First-principles data

SrInSi [C2/m] was studied in DFT (r2SCAN), where its quadrupole coupling size (In) equals 142 MHz, its highest NQR line (In) equals 23.7 MHz, its field gradient Vzz (Si) equals -2.99 ×10²¹ V/m² and its field gradient's asymmetry (Si) equals 0.19.
MnPt3 [P63/mmc] was studied in DFT (r2SCAN), where its interband ε2 (0.5 eV) equals 69, its interband ε2 (0.75 eV) equals 42, its interband ε2 (1 eV) equals 40, its interband ε2 (1.25 eV) equals 38, its interband ε2 (1.5 eV) equals 26 and its interband ε2 (2 eV) equals 19.
CsK2MgBr5 [Immm] was studied in r2SCAN with spin–orbit coupling, where its valence spin splitting equals 0.00 meV, its valence spin splitting coefficient α equals 0.00 eV Å, its conduction spin splitting equals 0.00 meV and its conduction spin splitting coefficient α equals 0.00 eV Å.
PbMgSi2O6 [C2/c] was studied in r2SCAN with spin–orbit coupling, where its valence spin splitting equals 0.00 meV, its valence spin splitting coefficient α equals 0.00 eV Å, its conduction spin splitting equals 0.00 meV and its conduction spin splitting coefficient α equals 0.00 eV Å.
Within DFT (r2SCAN), Hf4Fe3Pd [Pmmm] is found to have a mean Bader charge (Hf) of 1.33 e, a mean Bader charge (Fe) of -1.24 e and a mean Bader charge (Pd) of -1.60 e.
Within DFT (r2SCAN), Ba2Au3Al [Pmm2] is found to have an absorption of a small sphere in water (400 to 700 nm) of 30 μm²/μm³ and an absorption of a small sphere in water (700 to 1350 nm) of 9.4 μm²/μm³.
Within DFT (r2SCAN), Ba3Sn8Bi [P3m1] is found to have a reflectance (450 nm) of 63 %, a reflectance (550 nm) of 66 %, a reflectance (633 nm) of 67 % and a reflectance (650 nm) of 67 %.
LaFe4Ga8 [I4/mmm] was studied in DFT (r2SCAN), where its states at the Fermi level equals 0.39 per eV per atom.
AcBr2F [R3m] was studied in r2SCAN+rVV10, where its mean Bader charge (Ac) equals 2.29 e, its mean Bader charge (Br) equals -0.72 e and its mean Bader charge (F) equals -0.85 e.
La4ZnIn2 [R-3m] was studied in DFT (r2SCAN), where its mean Bader charge (La) equals 1.13 e, its mean Bader charge (Zn) equals -0.85 e and its mean Bader charge (In) equals -1.83 e.
Sc4Pd4Pt5 [I4/m] was studied in DFT (r2SCAN), where its colour CIELAB (L*) equals 77, its colour CIELAB (a*) equals 1, its colour CIELAB (b*) equals 2 and its colour CIELAB (C*) equals 2.
Within DFT (r2SCAN), TaNb4V [P-3m1] is found to have a volume of 17.5 Å³/atom.
Within DFT (r2SCAN), Ac2MnSnS6 [P21/c] is found to have a nearest neighbours (Mn–S) of 2.49 Å, a nearest neighbours (Sn–S) of 2.54 Å and a nearest neighbours (Ac–S) of 3.00 Å.
YGa2Al [P4/mmm] was studied in DFT (r2SCAN), where its interband ε2 (0.5 eV) equals 32, its interband ε2 (0.75 eV) equals 12, its interband ε2 (1 eV) equals 13, its interband ε2 (1.25 eV) equals 21, its interband ε2 (1.5 eV) equals 40 and its interband ε2 (2 eV) equals 40.
HfWCr [Imma] was studied in DFT (r2SCAN), where its mean Bader basin volume (Hf) equals 14.3 Å³, its mean Bader basin volume (W) equals 21.3 Å³ and its mean Bader basin volume (Cr) equals 14.1 Å³.
Within r2SCAN+rVV10, Ba4Pd2CuZn [P-6m2] is found to have a shear modulus of 7.2 GPa, a Young's modulus of 19.3 GPa, a Poisson ratio of 0.33, a density of 5.08 g/cm³, a hydrostatic bulk modulus of 17.6 GPa and a universal anisotropy index of 2.4.
Y4AuS2 [Cmcm] was studied in DFT (r2SCAN), where its nearest neighbours (Y–S) equals 2.71 Å and its nearest neighbours (Y–Au) equals 2.93 Å.
Within DFT (r2SCAN), Ag2PdF4 [I4/mmm] is found to have an electrons per atom (filled shells, Ag 4d) of 10, a band centre from the valence band top (filled shells, Ag 4d) of -1.04 eV, an electrons per atom (filled shells, Pd 4d) of 8.4, a band centre from the valence band top (filled shells, Pd 4d) of -1.44 eV, an electrons per atom (filled shells, F 2p) of 5.6 and a band centre from the valence band top (filled shells, F 2p) of -4.17 eV.
Within DFT (r2SCAN), LaMgCu2Ga2 [P-3m1] is found to have a width of hyperbolic range of 0.00 eV and a mean interband ε2 from 800 to 2500 nm of 33.
YCoZn [C2/m] was studied in DFT (r2SCAN) (remark: metallic, and in good metals electrons carry most of the heat), where its bulk over shear modulus equals 3.04, its longitudinal sound speed equals 4.32 km/s, its transverse sound speed equals 2.07 km/s, its mean sound speed equals 2.32 km/s, its Debye temperature equals 264 K and its minimum lattice thermal conductivity equals 0.68 W/(m K).
MgCu4Sn [F-43m] was studied in DFT (r2SCAN), where its electrons per atom (filled shells, Cu 3d) equals 9.8, its band centre from the Fermi level (filled shells, Cu 3d) equals -3.08 eV, its electrons per atom (filled shells, Sn 5s) equals 1.6, its band centre from the Fermi level (filled shells, Sn 5s) equals -7.75 eV, its electrons per atom (filled shells, Sn 5p) equals 3.6 and its band centre from the Fermi level (filled shells, Sn 5p) equals -3.55 eV.
Within DFT (r2SCAN), Ta7Mo [Cmmm] is found to have a resistivity times mean free path along worst axis of 7.77 ×10⁻¹⁶ Ω m².
Within DFT (r2SCAN), Y3Rh8Sn [R3m] is found to have a resistivity times mean free path along worst axis of 19.7 ×10⁻¹⁶ Ω m².
Within DFT (r2SCAN), Mg2Pd2In [R-3m] is found to have an electrons per atom (filled shells, Pd 4d) of 9.5, a band centre from the Fermi level (filled shells, Pd 4d) of -3.19 eV, an electrons per atom (filled shells, In 5s) of 1.4, a band centre from the Fermi level (filled shells, In 5s) of -6.03 eV, an electrons per atom (filled shells, In 5p) of 2.8 and a band centre from the Fermi level (filled shells, In 5p) of -3.16 eV.
Within r2SCAN+rVV10, Sr2CaLaSe4 [P2/m] is found to have a mean Bader basin volume (Sr) of 19.3 Å³, a mean Bader basin volume (Ca) of 14.3 Å³, a mean Bader basin volume (La) of 23.1 Å³ and a mean Bader basin volume (Se) of 38.0 Å³.
CoAsP [P21] was studied in DFT (r2SCAN), where its bulk over shear modulus equals 1.32, its longitudinal sound speed equals 6.98 km/s, its transverse sound speed equals 4.29 km/s, its mean sound speed equals 4.73 km/s, its Debye temperature equals 583 K and its minimum lattice thermal conductivity equals 1.5 W/(m K).
Bi2TiO5 [Cmc21] was studied in GW (G0W0@r2SCAN), where its calculated least direct gap equals 4.27 eV, its quasiparticle weight at valence top equals 0.76, its quasiparticle weight at conduction bottom equals 0.80, its calculated band gap with spin-orbit coupling equals 4.06 eV and its calculated least direct gap with spin-orbit coupling equals 4.06 eV.
antiperovskite Ce3InC was studied in DFT (r2SCAN), where its reflectance (450 nm) equals 41 %, its reflectance (550 nm) equals 49 %, its reflectance (633 nm) equals 51 % and its reflectance (650 nm) equals 52 %.
Y2VRu3 [P63/mmc] was studied in DFT (r2SCAN) (remark: metallic, and in good metals electrons carry most of the heat), where its electronic thermal conductivity by Wiedemann Franz at 300 K equals 7.3 W/(m K), its bulk over shear modulus equals 4.66, its longitudinal sound speed equals 4.87 km/s, its transverse sound speed equals 1.99 km/s, its mean sound speed equals 2.25 km/s, its Debye temperature equals 258 K and its minimum lattice thermal conductivity equals 0.73 W/(m K).
Within r2SCAN+U, FrCrMo2O8 [P-3m1] is found to have a sizes of spin moments (with spin-orbit coupling, Cr) of 2.37 μB.
SrAm2Se4 [I-42d] was studied in r2SCAN+rVV10, where its electrons per atom (filled shells, Am 6d) equals 2.0, its electrons per atom (filled shells, Am 5f) equals 6.5, its band centre from the Fermi level (filled shells, Am 5f) equals -0.74 eV, its electrons per atom (filled shells, Se 4p) equals 4.6 and its band centre from the Fermi level (filled shells, Se 4p) equals -2.41 eV.
Rb2Pd4U6S17 [P4/mnc] was studied in DFT (r2SCAN), where its electron effective mass equals 3.50 m_e.